{"compound": "monoclinic HfO2", "space_group": "P21/c", "system": "P on Hf's site, net spin 0 μB at charge +1 and 1 μB at charge 0, in a metastable form at charge +1", "method": "HSE06 hybrid DFT", "remark": "one charge is never the lowest (negative U); such energies were too low in their lab check", "vertical absorption energy for exciting an electron from the defect at charge 0 to the conduction band [eV]": 5.23}
{"compound": "α-quartz SiO2", "space_group": "P3221", "system": "As on Si's site next to a vacancy of O, net spin 0 μB at charge +1 and 1 μB at charge 0, in a metastable form at charge 0", "method": "DD-r2SCAN", "remark": "such values missed their lab check", "vertical absorption energy for exciting an electron from the defect at charge 0 to the conduction band [eV]": 6.93, "vertical optical emission energy, defect to valence band, charge 0 before capture [eV]": 3.65}